Task: estimate the HSE06 ΔSCF result for a Si atom (bonded to 3 Si at 2.41 to 2.52 Å; 1.8 Å from the defect's centre; 8.4 Å into the Si from the interface) at a Si vacancy (charge -1; spin moment 1 μB; 7.6 Å into the Si from the interface) in a stack of SiO2 on Si(001) under 1.5% biaxial tension (remark: atoms' shifts narrowly missed their lab check; one small model of the interface; the mean of any spin-split line; includes a move of the unpaired electrons, which photoemission may not show; the frozen core made Si's shifts 12% too large in test molecules).
Answer: core-level Si 2p binding-energy shift (relative to the same atom without the defect) 0.16 eV